{"compound": "Ga6Te2SSe3", "system": "sheet", "method": "r²SCAN", "remark": "doubtful: it includes the strain energy of another functional's geometry", "energy of mixing from Ga2TeSe and Ga2SSe as such sheets [meV/atom]": -10.01}